DFT results

HISS gives NbAuLi in Cmme a V/N of 17.0 A^3/atom.

HSE gives Ru₂NiAl₃ in P3̄m1 (at 2.5 GPa) a mean density of states in a window of roughly ±0.2 eV centred on EF of 0.179 states/eV per atom.

HSE gives MnPt₂ in Immm (remark: not the ground state) a frequency of the lowest Γ-point optical mode (negative values denote imaginary frequencies) of 81.32 1/cm.

EAM (force field) gives TaNi in P4/nmm (+0.75% biaxial strain in the (001) plane) (remark: without LO-TO splitting) a highest-frequency Γ mode without LO–TO splitting of 229 1/cm.

GGA-PBEsol gives ScIn₃GaN₅ in R3m a single-crystal elastic constant C13 of 90.75 GPa, a single-crystal elastic constant C33 of 263.8 GPa, a single-crystal elastic constant C44 of 43.18 GPa, a Poisson's ratio (Voigt–Reuss–Hill average) of 0.336, a longitudinal wave velocity of the polycrystalline aggregate of 5.941 km s⁻¹ and a transverse acoustic velocity vT in polycrystalline form of 2.953 km s⁻¹.

r²SCAN gives Hf₂CuPd in Fm3̄m a bulk modulus B0 of 150 GPa.

r²SCAN gives MgHgS2 in Pmn21 a V/N of 22.6 A^3/atom.

LDA gives NaCl-type strontium oxide a theoretical band-gap energy of 3.13 eV. In experiments on it, the band gap is 5.8 eV.

HSE predicts that Ir₅Pt₃ in P4/mmm (on the lattice of Ir5Rh3) has a mean density of states in a window of roughly ±0.2 eV centred on EF of 0.911 states/eV per atom.

GGA-PBEsol predicts that Sc₂HfSnC in P4/mmm has a formation energy per atom of -0.76 eV/atom.

r²SCAN gives PdPtAg₁₀ in C2/m a V/N of 16.8 A^3/atom.

PET-OMat-S (machine-learned potential) predicts that BaSr₂S₃ in P3̄m1 has a κl,avg (300 K) of 4.196 W m⁻¹ K⁻¹, a phonon thermal conductivity perpendicular to the c-axis at room temperature of 4.381 W m⁻¹ K⁻¹, a lattice thermal conductivity in the c direction at room temperature of 3.828 W m⁻¹ K⁻¹ and a κl,avg (300 K, no isotope scattering) of 4.217 W m⁻¹ K⁻¹.